First-principles data

## HfF4(100) surface, ligand transfer F* + Si(CH3)3(NMe2) → NMe2* + SiF(CH3)3, which hands NMe2 to a top Hf atom (originally bonded to 6 F), 1.52 nm^2 surface supercell
r2SCAN+rVV10 results
interatomic N-Hf distance in the activated complex (bond made by the reaction): 2.12 Å
interatomic Si-F distance in the activated complex (bond made by the reaction): 1.88 Å
r(Si-N) at the TS, bond broken: 2.41 Å
r(F-Hf) at the TS, bond broken: 2.09 Å
minimum possible magnitude of the TS imaginary frequency: 158 1/cm